DFT results

Task: estimate the GGA-PBEsol result for Hf₆Sn₂Ge (space group P6̄2m, hexagonal).
Answer: lowest q = 0 optical phonon frequency ν_opt (minus sign if imaginary) 80.51 cm⁻¹

Q: What does r²SCAN+SOC give for the point defect Ti_Hf (6-fold site) in Ti2Ni-type Hf₂Rh (1-in-16 replacement)?
A: The density of electronic states g(E) within roughly 0.4 eV on either side of the Fermi level is 0.843 states/eV per atom.

Task: estimate the r²SCAN result for the neutral point defect V_Ta (site 1 of 3) in TiTa₃Nb₂C₃ (space group P3m1, trigonal) (relative to the pure elements, supercell of 36 atoms).
Answer: E_form 6.03 eV

Task: estimate the mBEEF result for the (100) facet of Ru₃CoAl₄ (space group I4/mmm, tetragonal) (10.4 Å thick) (remark: doubtful: it includes the strain energy of another functional's geometry).
Answer: surface energy 2.54 J m⁻²

Q: What does LDA give for the neutral point defect V_Cl (next to 1 Cs, 3 K and 2 Rb) in CsRbK₂Cl₄ (space group P2/m, monoclinic) (32 atoms/cell) (remark: doubtful: the moment doesn't fit the electron count, so bands are partly filled on this k-mesh)?
A: The total spin moment per cell is 0.856 Bohr magnetons and the maximum site-projected spin moment is 0.215 Bohr magnetons.

Task: estimate the GAM result for the (100) facet of CaB₂C₂ (space group I4/mcm, tetragonal) (8.0 Å thick).
Answer: CBM depth below vacuum 3.20 eV

Task: estimate the HSE result for the (100) facet of NbVO₅ (space group P4/nmm, tetragonal) (10.2 Å thick).
Answer: average nearest-neighbour interatomic distance 1.708 Å, film thickness t from the outermost nuclear positions 9.280 Å and minimum distance between any two atoms 1.566 Å

Q: What does PET-OMat-S (machine-learned potential) give for BaYIn₂ (space group P4/mmm, tetragonal)?
A: The E_f is -0.44 eV per atom.